DFT results

SnMoO2S2 (P3m1) by HSE -> calculated min. direct gap 1.67 eV
Hf2TiN (Immm) by r²SCAN -> mean atomic volume 16.2 Å^3/atom
Pb2FeTaO6 (R3) by r2SCAN+U -> B_0 117 GPa
Zr3NiAl2N (Fd-3m), (111)-oriented surface, no spin by GGA-PBEsol -> specific surface energy 2.07 J/m2
CuMg2Se6 (Pbca) by r2SCAN+rVV10 -> mean atomic volume 21.2 Å^3/atom
YSb3Se6 (Pm) by r²SCAN -> calculated bandgap 1.04 eV
CaWO4 (Cmcm) by r2SCAN0, of the electrons alone, at long wavelengths -> double refraction 0.052, refractive index (RI) 1.725 [expt.: CaWO4 (scheelite, I41/a): size of the birefringence 0.017 (at 589 nm); CaWO4 (tetragonal, I41/a): refractive index 1.92 (anisotropic)]
CrMnSi4 (C222) by r²SCAN -> G 143 GPa, Young's modulus E 348 GPa
BeSiB2As4 (I-4) by a fit to the RPA's screening (on r2SCAN's bands) -> screening parameter 1.30 Å⁻¹
Na4NbO4 (I4/mmm) by r²SCAN -> G 64 GPa, Young's modulus E 163 GPa
Pb3MgS4 (Pm-3m) by r2SCAN+rVV10 -> formation energy from the elements -0.81 eV atom⁻¹
TiTaCNBr2 (Pmm2) by r²SCAN -> formation energy from the elements -1.07 eV atom⁻¹
Sc3ZnB4 (P-6m2) by r²SCAN -> theoretical density 4.04 g/cc, formation energy with respect to competing phases 89 meV atom⁻¹, cohesive energy 5.48 eV atom⁻¹, electronic density of states at the Fermi level N(E_F) 0.53 per eV per atom
LiGaTi2O6 (R3) by r2SCANh -> net spin moment 0.00 Bohr magnetons per atom
Cs3Al3Ti4SiO16 (P-42m) by r²SCAN -> theoretical density 2.94 g/cc, formation energy with respect to competing phases 66 meV atom⁻¹, cohesive energy 6.08 eV atom⁻¹
ScW2N4 (Pmma), no spin by r²SCAN -> calculated bandgap 0.00 eV